{"compound": "KSmSe2", "space_group": "R-3m", "system": "at a pressure of 0.5 GPa", "method": "CHGNet 0.3.0 (machine-learned potential)", "lowest optical phonon at the zone centre (negative if imaginary) [cm⁻¹]": 69.54}